Calculated properties

wurtzite GaAs (space group P63mc) was studied in r²SCAN, where its computed widest gap near the Fermi level equals 0.971 eV and its computed gap between filled and empty levels equals 0.971 eV. Experimentally, GaAs (phase not stated) has a band gap of 1.43 eV (low-temperature grown).
Within SOGGA, a neutral Se vacancy defect (Vac_Se) (4-fold site) in cesium copper selenide (CsCu₄Se₃) (space group #123) (periodic cell with 32 atoms) is found to have a density of states within about 0.4 eV of the Fermi level of 0.397 states/eV per atom.
rhombohedral perovskite GaLaO₃ was studied in HSE06, where its computed widest gap near the Fermi level equals 5.472 eV and its computed gap between filled and empty levels equals 5.472 eV. Measurements on GaLaO3 (orthorhombic perovskite, Pnma) find a band gap of 4.4 eV.
Within HSE06, a neutral S-on-Se antisite (S_Se) (site 2 of 3) in Zn₄SSe₃ (space group #8) (32-atom supercell, referenced to the pure elements) is found to have a formation energy of -0.18 eV.